First-principles data

| Compound | Symmetry | Case | Theory | Result | expt. |
|---|---|---|---|---|---|
| ZnTl$_{2}$Br$_{4}$ | #227 | - | r2SCAN+rVV10 | volumetric mass density 5.48 g/cm³; cohesive energy E$_{c}$ 2.69 eV per atom | - |
| OsCr$_{2}$O$_{6}$ | #136 | - | r2SCAN+U | volumetric mass density 7.11 g/cm³ | - |
| Rb$_{7}$Cs$_{2}$I$_{9}$ | #38 | - | DFT (r2SCAN) | volumetric mass density 3.19 g/cm³; cohesive energy E$_{c}$ 2.68 eV per atom | - |
| MnBr3 | R3 | - | r2SCAN+rVV10 | volumetric mass density 4.51 g/cm³; cohesive energy E$_{c}$ 2.90 eV per atom | - |
| PdAcYSe$_{3}$ | #63 | - | DFT (r2SCAN) | volumetric mass density 7.40 g/cm³; energy above the lowest-energy combination of other phases 25 meV atom⁻¹; cohesive energy E$_{c}$ 5.12 eV per atom | - |
| HfSiP$_{2}$N$_{6}$ | #15 | - | DFT (r2SCAN) | volumetric mass density 6.24 g/cm³; energy above the lowest-energy combination of other phases 2 meV atom⁻¹; cohesive energy E$_{c}$ 5.68 eV per atom | - |
| Be$_{2}$MgN$_{2}$ | #164 | - | r2SCAN+rVV10 | volumetric mass density 3.10 g/cm³; energy above the lowest-energy combination of other phases -99 meV atom⁻¹; cohesive energy E$_{c}$ 5.10 eV per atom | - |
| epsilon-silver vanadium oxide | - | - | r2SCAN+rVV10 | volumetric mass density 4.98 g/cm³; energy above the lowest-energy combination of other phases -1 meV atom⁻¹; cohesive energy E$_{c}$ 5.53 eV per atom | - |
| RhMnH$_{2}$ | #166 | - | DFT (r2SCAN) | volumetric mass density 7.88 g/cm³; energy above the lowest-energy combination of other phases 73 meV atom⁻¹; cohesive energy E$_{c}$ 3.47 eV per atom; electronic DOS g(E$_{F}$) 0.26 per eV per atom | - |
| Al$_{3}$LiP$_{2}$Se$_{2}$ | #115 | - | r2SCAN+rVV10 | volumetric mass density 2.97 g/cm³; energy above the lowest-energy combination of other phases 10 meV atom⁻¹; cohesive energy E$_{c}$ 4.15 eV per atom | - |
| Ga$_{9}$Sr$_{2}$Li$_{8}$ | #166 | - | DFT (r2SCAN) | volumetric mass density 4.02 g/cm³; cohesive energy E$_{c}$ 2.52 eV per atom | - |
| LuTlO$_{2}$ | #194 | - | DFT (PBE) | volumetric mass density 10.30 g/cm³; energy above the lowest-energy combination of other phases 95 meV atom⁻¹; cohesive energy E$_{c}$ 5.42 eV per atom | - |
| Fe$_{4}$Na$_{5}$O$_{8}$ | #1 | - | DFT (r2SCAN) | volumetric mass density 3.44 g/cm³; energy above the lowest-energy combination of other phases 80 meV atom⁻¹; cohesive energy E$_{c}$ 4.40 eV per atom | - |
| lead zinc tungstate | #107 | - | r2SCAN+rVV10 | volumetric mass density 9.58 g/cm³; cohesive energy E$_{c}$ 5.18 eV per atom | - |
| paraelectric barium monoaluminate | - | - | DFT (r2SCAN) | volumetric mass density 4.07 g/cm³; energy above the lowest-energy combination of other phases -20 meV atom⁻¹; cohesive energy E$_{c}$ 6.26 eV per atom | BaAl2O4 (P63): density 3.99 g/cm³ |
| Cr$_{2}$ScAsO$_{8}$ | #44 | - | DFT (r2SCAN) | volumetric mass density 4.89 g/cm³; energy above the lowest-energy combination of other phases 113 meV atom⁻¹; cohesive energy E$_{c}$ 5.27 eV per atom; electronic DOS g(E$_{F}$) 0.29 per eV per atom | - |
| Zr6Ta3Mo2C9 | I4/mmm | - | DFT (r2SCAN) | volumetric mass density 8.89 g/cm³; energy above the lowest-energy combination of other phases 117 meV atom⁻¹; cohesive energy E$_{c}$ 7.61 eV per atom; electronic DOS g(E$_{F}$) 0.21 per eV per atom | - |
| U$_{2}$GeN$_{2}$ | #139 | - | DFT (PBE) | volumetric mass density 11.40 g/cm³; energy above the lowest-energy combination of other phases 17 meV atom⁻¹; cohesive energy E$_{c}$ 6.41 eV per atom; electronic DOS g(E$_{F}$) 1.66 per eV per atom | - |
| FeCu$_{2}$GeS$_{4}$ | #121 | - | DFT (PBE) | volumetric mass density 4.25 g/cm³; energy above the lowest-energy combination of other phases 41 meV atom⁻¹; cohesive energy E$_{c}$ 3.83 eV per atom | density 4.25 g/cm³ (tetragonal, experimental density) |
| SnRh$_{3}$ | #139 | nonmagnetic calculation | DFT (r2SCAN) | volumetric mass density 11.75 g/cm³; cohesive energy E$_{c}$ 5.16 eV per atom; electronic DOS g(E$_{F}$) 1.45 per eV per atom | - |
| Pd$_{2}$Na$_{2}$O$_{3}$ | #11 | - | DFT (r2SCAN) | volumetric mass density 5.58 g/cm³; energy above the lowest-energy combination of other phases 66 meV atom⁻¹; cohesive energy E$_{c}$ 3.71 eV per atom | - |
| Cs2Pd | P63/mmc | - | DFT (PBE) | volumetric mass density 4.65 g/cm³; cohesive energy E$_{c}$ 1.62 eV per atom | - |
| Y$_{4}$La$_{2}$O$_{9}$ | #12 | - | DFT (r2SCAN) | volumetric mass density 5.81 g/cm³; energy above the lowest-energy combination of other phases 33 meV atom⁻¹; cohesive energy E$_{c}$ 7.10 eV per atom | - |
| TiCsBr$_{3}$ | #187 | - | r2SCAN+rVV10 | volumetric mass density 4.46 g/cm³; cohesive energy E$_{c}$ 3.72 eV per atom | - |
| GaCo$_{2}$MnMo$_{2}$ | #166 | - | DFT (r2SCAN) | volumetric mass density 9.20 g/cm³; cohesive energy E$_{c}$ 4.47 eV per atom; electronic DOS g(E$_{F}$) 0.64 per eV per atom | - |
| TaI$_{3}$Br | #12 | - | r2SCAN+rVV10 | volumetric mass density 6.14 g/cm³; energy above the lowest-energy combination of other phases 11 meV atom⁻¹; cohesive energy E$_{c}$ 3.50 eV per atom | - |
| Ge$_{5}$Sb$_{2}$Te$_{5}$ | #156 | - | r2SCAN+D4 | volumetric mass density 6.25 g/cm³; electronic DOS g(E$_{F}$) 0.054 per eV per atom | - |
| MnBaO$_{2}$ | #15 | - | r2SCAN+U | volumetric mass density 5.44 g/cm³; energy above the lowest-energy combination of other phases 62 meV atom⁻¹ | - |
| NiTmSi$_{2}$ | #63 | - | DFT (PBE) | volumetric mass density 7.40 g/cm³; energy above the lowest-energy combination of other phases -32 meV atom⁻¹; electronic DOS g(E$_{F}$) 0.36 per eV per atom | - |
| Nb$_{2}$K$_{2}$O$_{5}$F | #123 | - | DFT (r2SCAN) | volumetric mass density 4.61 g/cm³; energy above the lowest-energy combination of other phases 64 meV atom⁻¹; cohesive energy E$_{c}$ 5.73 eV per atom; electronic DOS g(E$_{F}$) 0.20 per eV per atom | - |
| TaTiRbO$_{5}$ | #11 | - | DFT (r2SCAN) | volumetric mass density 5.24 g/cm³; cohesive energy E$_{c}$ 6.49 eV per atom | - |
| RuTaP | #189 | nonmagnetic calculation | DFT (r2SCAN) | volumetric mass density 12.34 g/cm³; cohesive energy E$_{c}$ 6.63 eV per atom; electronic DOS g(E$_{F}$) 0.98 per eV per atom | - |